Si2N2O (Cmc21), Al on Si's site next to a vacancy of O by PBE0 -> transition level (+/-) above Ev 2.51 eV
ZnInGaO4 (R3m), substitutional N impurity at the O site, 3a (0, 0, 0.1) by HSE -> acceptor level (0/-) above Ev 2.29 eV, acceptor level (0/-) below Ec 0.74 eV
Ca4LaO(BO3)3 (Cm), substitutional Si impurity at the B site, 4b position, fractional coordinates 0.31, 0.2, 0.76 by HSE -> transition level (+/-) above Ev 4.54 eV, transition level (+/-) below Ec 1.52 eV
scheelite-type YVO4, substitutional Mn impurity at the Y site by HSE -> transition level (4+/+) above Ev 0.06 eV, transition level (4+/+) below Ec 4.34 eV, donor level (+/0) above Ev 0.85 eV, donor level (+/0) below Ec 3.55 eV, acceptor level (0/-) above Ev 1.48 eV, acceptor level (0/-) below Ec 2.92 eV
ScSbTe3 (Pnma), substitutional N impurity at the Te site, on the 4c site with fractional coordinates (0.49, 0.25, 0.62) by HSE -> acceptor level (0/-) above Ev 0.01 eV, acceptor level (0/-) below Ec 1.14 eV
rutile TiO2, interstitial Ti by HSE (remark: further charges may be stable) -> transition level (4+/3+) above Ev 2.95 eV, transition level (4+/3+) below Ec 0.45 eV, triple donor level (3+/2+) above Ev 3.15 eV, triple donor level (3+/2+) below Ec 0.26 eV
alpha-Al2O3, Si–C complex (Si_{Al}–C_{Al}) by PBE0 -> triple donor level (3+/2+) above Ev 0.46 eV, double donor level (2+/+) above Ev 4.77 eV, donor level (+/0) above Ev 5.12 eV, acceptor level (0/-) above Ev 5.97 eV
La2O2Te (I4/mmm), Te on O's site by HSE -> transition level (2+/0) above Ev 0.33 eV, transition level (2+/0) below Ec 2.45 eV